Calculated properties

crystal, system, theory, remark, average length of the bonds undergoing the stretching vibration [Å]
otherwise hydrogen-terminated Si(110) surface, "band of the Si-H stretch of SiH bonded to three Si (2 modes per cell) at the reacting site before the step PH3(g) → PH2* + H* (at two bonded surface atoms (bare Si and bare Si)), in-plane cell area of 1.3 nm²", PBEsol, -, 1.509
"SiO2 (amorphous, surface OH: 4.1 nm⁻²)", "band of the antisymmetric Si-O stretch of O bonded to two Si (one mode per cell) at the reacting site after the step O-H* + SiHCl3 → O-SiHCl2* + HCl, in-plane cell area of 1.5 nm²", PBEsol, "one small patch, and a learned potential made the glass; the product may have lower forms", 1.621